{"formula": "amorphous InZnO_x (In/Zn = 5/1)", "case": "In atom (bonded to 4 O at 2.01 to 2.15 Å), quenched, defect-free, sample ID 3", "xc": "LAK on r²SCAN geometries", "remark": "such values missed their lab check, which had only other elements; a learned potential made the glass", "quadrupole coupling constant C_Q of ¹¹⁵In [MHz]": -373}
{"formula": "a free-standing (100) film of 6 cation layers cut from polar orthorhombic (Pca21) Hf0.5Zr0.5O2", "case": "polar axis c, Hf and Zr in alternate planes, with 1 × (O replaced by 2 Cl) on each face per 26 Å² cell", "xc": "HSE06 on r²SCAN+rVV10 geometries", "remark": "not checked against measurements", "ΔE_vac (P+ surface minus P− surface) [eV]": -0.59}
{"formula": "SiH4* → SiH3* + H* on Br-precovered, Si-terminated Mo3Si(110) (7.4 Br/nm²)", "case": "1.35 nm² of surface per periodic cell", "xc": "rev-vdW-DF2", "remark": "this method missed its lab check on clean surfaces' barriers; the layer rearranges into a higher form than its reference, and a lower one may exist; an adsorbed state may be short-lived", "Ea of the reverse step, with the products adsorbed apart as the reference [eV]": 0.35}
{"formula": "Si0.5Ge0.5(100)-(2×1):Cl with one Cl per dimer atom", "case": "I atom (in H2ISi; bonded to Si) of reacted SiH2I2 (split into ClH2ISi (with Cl from the slab, with no bond to the surface) and I (on Ge)), at a coverage of 0.82/nm²", "xc": "r²SCAN ΔSCF on r²SCAN+rVV10 geometries", "remark": "its lab check passed, but had no case like this; one random arrangement of the alloy; other products may be lower", "binding energy Eb of the iodine 3d5/2 level with respect to the vacuum level of the surface without adsorbates (calibrated to one measured line) [eV]": 625.71}
{"formula": "gas-phase dissociative electron attachment e⁻ + ZnMe2(OMe2) → ZnMe(OMe2) + CH3⁻", "xc": "CCSD(T)//ωB97X-D3(BJ)", "remark": "not checked against measurements", "thermodynamic energy threshold E_thr at 0 K [eV]": 3.22}
{"formula": "zinc-blende ZnSe", "sg": "F-43m", "case": "P on Se's site, charge -1, no free-carrier scattering, 1e20 defects/cm³", "xc": "HSE06 (partly with r²SCAN force constants) + T-matrix and Boltzmann transport", "remark": "the same calculation in r2SCAN missed its lab check on dopants that give free carriers; the defect's scattering is probably a little low", "lattice contribution to the thermal conductivity at 200 K [W/(m K)]": 23.9, "lattice contribution to the thermal conductivity at 400 K [W/(m K)]": 11.4, "lattice contribution to the thermal conductivity at 600 K [W/(m K)]": 7.15}
{"formula": "corundum (aluminum(III) oxide)", "case": "substitutional zinc impurity at the aluminum site neighboring a substitutional nitrogen impurity at the oxygen site, charge 0, spin 1, about C1 symmetry, nucleus: O with 4 Al at 1.85 to 2.01 Å, 2.63 Å from the atom with the most spin", "xc": "HSE", "¹⁷O A-tensor eigenvalue of smallest magnitude [MHz]": -0.62, "intermediate-magnitude principal value of the ¹⁷O hyperfine tensor [MHz]": -0.66, "oxygen-17 hyperfine interaction tensor eigenvalue farthest from zero [MHz]": -12.9, "core-polarization contribution to the ¹⁷O isotropic hyperfine coupling constant [MHz]": 3.06}
{"formula": "amorphous HfO2 with 6.7 OH groups/nm²", "case": "Hf atom (in C4H12HfN2; bonded to 2 N, and to 4 O of the surface) of the adsorbed product of the step O-H* + O-Hf(NMe2)3* → (O)2Hf(NMe2)2* + HNMe2 (earlier: Hf(NMe2)4 binds at O-H and loses NMe2 as HNMe2), at a coverage of 0.84/nm²", "xc": "HSE06 ΔSCF on r²SCAN+rVV10 geometries", "remark": "its lab check passed, but had no case like this; one small patch, and a learned potential made the glass; the product may have lower forms; less sure for a transition metal in a compound", "binding energy offset of the hafnium 4f7/2 photoemission peak from the substrate's own peak [eV]": -0.27}
{"formula": "gaseous WFCl", "case": "name: chlorofluorotungsten", "xc": "binary-encounter-Bethe (BEB) theory on G0W0 levels//ωB97X-D3(BJ)", "remark": "not checked against measurements; a ground state's spin is unsure", "total electron ionization cross section at 50 eV [Å²]": 9.61, "total electron ionization cross section at 70 eV [Å²]": 10.0, "total electron ionization cross section at 100 eV [Å²]": 9.75, "total electron ionization cross section at 200 eV [Å²]": 7.81, "total electron ionization cross section at 500 eV [Å²]": 4.65, "total electron ionization cross section at 1000 eV [Å²]": 2.84}
{"formula": "amorphous In-Ga-Zn-O (In:Ga:Zn = 3:2:1)", "case": "Ga atom (bonded to 4 O and 1 H; to 4 O without the defect; 1.72 Å from the defect) at an O vacancy holding one H (charge +1; as H on metal; the missing O was bonded to 1 In, 1 Ga and 1 Zn; nearest metals Ga at 1.8 Å, Zn at 1.9 Å, In at 2.3 Å, Ga at 3.2 Å and Ga at 3.5 Å)", "xc": "LAK on r²SCAN geometries", "remark": "such values missed their lab check; a learned potential made the glass", "nuclear quadrupole coupling constant C_Q of ⁷¹Ga [MHz]": 15.0}
{"formula": "gas-phase reaction In(CF3)Cl2 → InCl2 + CF3", "xc": "a collision-limit estimate on CCSD(T)//PBE0-D3(BJ)", "remark": "not checked against measurements", "maximum possible log10 k∞ at 200 °C, k∞ in s⁻¹": -6.4, "maximum possible log10 k∞ at 300 °C, k∞ in s⁻¹": -2.0, "maximum possible log10 k∞ at 400 °C, k∞ in s⁻¹": 1.0}
{"formula": "α-cristobalite SiO2(101) with 4.9 single silanols per nm²", "case": "band of the antisymmetric C-H stretch of CH3 bonded to Si (6 modes per cell) at the reacting site before the step O-SiMe3* + ZrCl4 → O-ZrCl3* + SiMe3Cl (earlier: SiMe3(NMe2) binds at O-H and loses NMe2 as HNMe2), 1.6 nm² cell", "xc": "GGA-PBEsol", "remark": "not checked against measurements; rough, from few k-points", "infrared band strength per cell, summed over the two in-plane axes [km/mol]": 15}
{"formula": "CH2OH on Ru(0001) precovered with C8H12 (1,5-cyclooctadiene) at 1.3 per nm²", "case": "1.59 nm² cell, cod: 1,5-cyclooctadiene", "xc": "optB88-vdW//rev-vdW-DF2", "remark": "the same calculation in rev-vdW-DF2 missed its lab check on clean surfaces; the clean surface's cell may differ in width", "change in adsorption energy relative to the clean surface (positive = weaker binding) [eV]": 0.17}
{"formula": "amorphous Ga-Zn oxide (Ga:Zn = 5:1)", "case": "Ga atom (neighbours O at 1.84, 1.89 and 1.90 Å; H at 1.53 Å; nearest metal Zn at 2.83 Å; 1.53 Å from the defect) at an O vacancy holding one H (charge +1; as H on metal; the missing O was bonded to 3 Ga; nearest metals Ga at 1.7 Å, Ga at 2.7 Å, Ga at 2.8 Å, Ga at 3.1 Å and Ga at 3.4 Å)", "xc": "HSE06 on r²SCAN geometries", "remark": "such values missed their lab check; a learned potential made the glass", "nuclear quadrupole coupling constant C_Q of ⁷¹Ga [MHz]": -30.5, "asymmetry parameter η of the electric field gradient tensor": 0.46}
{"formula": "amorphous GaZnO_x (Ga/Zn = 1/2)", "case": "10 O atoms (those within 4 Å of the defect) at interstitial H (charge -1; as H on metal; nearest metals Ga at 1.7 Å, Zn at 1.7 Å, Ga at 2.6 Å, Zn at 2.9 Å and Zn at 3.3 Å)", "xc": "r²SCAN", "remark": "not checked against measurements; a learned potential made the glass; usually not the lowest form at this charge; without the cell's charged background, about 0.2 eV higher per unit of positive charge", "site-averaged initial-state O 1s CLBE shift relative to the same sites without the defect [eV]": 0.13}
{"formula": "amorphous In-Ga-Zn-O (In:Ga:Zn = 1:4:1)", "case": "O atom (neighbours Ga at 1.87 Å (which has 4 O), Zn at 1.97 Å (4 O), Zn at 2.08 Å (4 O), Ga at 2.10 Å (5 O); 2.49 Å from the defect) at interstitial H (charge -1; as H on metal; nearest metals Ga at 1.7 Å, Zn at 1.8 Å, Ga at 2.8 Å, Ga at 3.0 Å and Ga at 3.1 Å)", "xc": "HSE06 on r²SCAN geometries", "remark": "such values missed their lab check; a learned potential made the glass; usually not the lowest form at this charge", "¹⁷O QCC (C_Q) [MHz]": -2.86, "asymmetry parameter η of the electric field gradient tensor": 0.26}